First-principles data

At the r2SCAN+rVV10 level, the band of the bend of NH bonded to N and Ru (mixed with the twist of NH2 bonded to N and Ru; the higher in wavenumber of 2 such; one mode per cell) at the reacting site after the step O-Ru(EtCp)* + N2H4 → O-Ru(NHNH2)* + EtCpH (earlier: Ru(EtCp)(dmpd) binds at O-H and loses dmpd as Hdmpd; dmpd = 2,4-dimethylpentadienyl) on α-cristobalite SiO2(101) with 4.9 single silanols per nm² (1.6 nm² cell) (remark: not checked against measurements; the product may have lower forms) shows a per-cell infrared absorption intensity for light polarized normal to the surface of 4.8 km/mol.
According to r2SCAN ΔSCF, an added F atom (bonded to 2 Hf at 2.11 to 2.35 Å with an angle of 144°; 2.4 Å into the monoclinic HfO2(010) from the electrode's outer plane) at F on O's site (2.4 Å into the monoclinic HfO2(010) from the electrode's outer plane) in a stack of monoclinic HfO2(010) between Pt(111) electrodes (remark: atoms' shifts narrowly missed their lab check; one small model of the interface; the oxide's binding energies are probably too high) has a F 1s BE (vs. E_F, calibrated to one measured line) of 684.09 eV.
At the RPBE + harmonic transition-state theory on rescaled rev-vdW-DF2 geometries and vibrations level, B migration toward the interior of CoAl at its Al/Co-terminated (110) facet (boron coverage 1.5 nm⁻², from the most favorable site on the surface to the most favorable one at most 2.15 Å beneath it) (remark: not checked against measurements) shows a decadic logarithm of the 200 °C rate coefficient in s⁻¹ of -3.0, a decadic logarithm of the 300 °C rate coefficient in s⁻¹ of -0.2 and a decadic logarithm of the 400 °C rate coefficient in s⁻¹ of 1.7.
At the r2SCAN on HSE06 geometries level, the N_i–Ta_Hf complex in baddeleyite-type hafnium(IV) oxide (charge -3, spin 1/2, about C1 symmetry, nucleus: Hf with 7 O at 2.06 to 2.20 Å, 3.38 Å from the atom with the most spin) shows a N↑ − N↓ in the atom's Voronoi cell of 0.016 electrons.